Computed values

1. GaTi6N, (11-20) film, approximately 12 Å thick, indexed in the ordered unit cell, with Hf on the outermost Ti sites: optB88-vdW work function 3.74 eV
2. NiTa3S6 (P6322), neutral V_Ta defect (site 1 of 2), supercell size: 40 atoms: PBEsol+DMFT largest lasting moment of a d shell in the paramagnet 0.602 μB, largest instantaneous moment of a d shell 1.119 μB
3. Al3Ba2 (P-1), neutral V_Al defect (site 1 of 2), 30-atom simulation cell, Ba-rich chemical potentials: DFT-PBEsol formation energy 0.52 eV
4. Mo2RuCu (P4mm), (110) surface, 4.5 Å film: DFT-HSE06 calculated band gap 0.00 eV
5. Th3P4-type La3Se4, P_Se defect, 6.25% P-doped: DFT-r2SCAN lattice constant a 9.100 Å, mean distance from the doped site to its 9 nearest neighbours 3.188 Å, change in volume per atom -0.153 %
6. GaIn9Mg2 (P4/mmm), neutral Mg_i defect, 24-atom host supercell, chemical potentials taken from the elemental phases: mBEEF (remark: doubtful: it includes the strain energy of another functional's geometry) formation energy -0.30 eV
7. Zr5Fe4Rh (P4/mmm): DFT-r2SCAN lattice constant a 3.226 Å, lattice constant c 16.18 Å, density 7.717 g/cm³, mean distance to the nearest neighbour 2.778 Å, shortest distance between two atoms 2.739 Å
8. Al5Cu3 (C2/m): DFT-PBEsol density of states within about 0.2 eV of the Fermi level 0.328 states/eV per atom